Calculated properties

According to r2SCAN+rVV10, the band of the antisymmetric W-F stretch of F bonded to W (mixed with the motion of the slab's own bonds; the higher in wavenumber of 2 such; 2 modes per cell) at the reacting site after the step O-SiMe3* + WF6 → O-WF5* + SiMe3F (earlier: SiMe3(NMe2) binds at O-H and loses NMe2 as HNMe2) on low-cristobalite SiO2(101) (single-silanol coverage: 4.9 nm⁻²) (1.6 nm² cell) (remark: such values missed their lab check in r2SCAN+rVV10; the product may have lower forms; less sure, as it couples to atoms that were held) has an intensity-weighted centroid of the harmonic frequencies of 681 cm-1 and a harmonic freq. (deuterated, H → D) of 680 cm-1.
At the r2SCAN+rVV10 level, the band of the Si-O stretch of OH bonded to Si (mixed with the bend of OH bonded to Si; motion of the slab's own bonds; the higher in wavenumber of 2 such; one mode per cell) at the reacting site after the step H2O(g) → OH* + H* (at the two atoms of one dimer (bare Si and bare Ge)) on otherwise H-covered Si(001)-2×1 (2.4 nm² cell) (remark: the product may have lower forms) shows a harmonic frequency of 884 cm-1 and a harmonic freq. (deuterated, H → D) of 838 cm-1.
At the DFT-PBEsol level, the band of the bend of OH bonded to Ga (the lower in wavenumber of 2 such; one mode per cell) at the reacting site after the step O-GaMe2* + H2O → O-GaMe(OH)* + CH4 (earlier: GaMe3 binds at O-H and loses Me as CH4) on InGaZnO4 (amorphous, surface OH: 6.9 nm⁻²) (1.2 nm² cell) (remark: such values missed their lab check in r2SCAN+rVV10; one small patch, and a learned potential made the glass; the product may have lower forms) shows a harmonic frequency of 842 cm-1.
According to DFT-PBEsol, the band of the bend of OH bonded to two Hf (the 2nd highest in wavenumber of 3 such; one mode per cell) at the reacting site before the step O-H* + O-HfCl3* → (O)2HfCl2* + HCl (earlier: HfCl4 binds at O-H and loses Cl as HCl) on hydroxylated m-HfO2(-111) (2.3 terminal OH and 2.3 μ-OH per nm²) (1.3 nm² cell) (remark: such values missed their lab check in r2SCAN+rVV10) has a harmonic frequency of 1029 cm-1.